Simulation summary

Within r²SCAN+rVV10, tricarbonyl(trimethylenemethane)ruthenium adsorbed on a full inhibitor layer of aniline (bound by aniline → C6H6N* + H*; 1.7 per nm²), less one molecule per cell, on clean, unfunctionalized surface of amorphous HfO2 (1.19 nm² of surface per supercell) (remark: one patch of a glass that a learned potential made; the reference layer relaxed to a lower form) is found to have a shortest oxygen–hafnium distance, from the molecule to the surface of 2.35 Å, an elevation of the precursor's Ru above the highest non-hydrogen atom of the undisturbed layer of 0.3 Å and a total Bader charge of the adsorbed molecule of 0.00 e.